Simulation summary

We ran r2SCAN+rVV10 on a full inhibitor layer of aniline (bound by aniline → C6H6N* + ½ H2) on bare TiN(100) slab (grafting density 4.5 molecules/nm², 1.78 nm² simulation cell) (remark: its electronic state is in doubt) and found that its mean d_N-Ti at the adsorbate-surface interface is 1.97 Å, its average Bader charge on each molecule's largest adsorbed fragment is -0.53 e and its change in the surface-normal dipole moment per cell compared with the uninhibited surface, positive if its positive end is on the vacuum side is -0.91 e Å.